First-principles data

PbS (lead sulphide) (Cmcm), V_Pb defect by hybrid DFT (HSE06) => (2+/0) transition level above the valence band 0.59 eV, (2+/0) transition level below the conduction band 1.03 eV, (0/2-) transition level above the valence band 0.59 eV, (0/2-) transition level below the conduction band 1.02 eV
Ni₂ZrTe₃ (nickel zirconium telluride) (P2₁/m) by r²SCAN+rVV10 => energy of exfoliation 22.2 meV/Å^2, energy cost per atom of exfoliating a layer 79 meV/atom, single-layer electronic density of states at the Fermi energy 0.45 per eV per atom, work function W of the 2D sheet 4.91 eV, net magnetic moment of the monolayer 1.14 μB per formula unit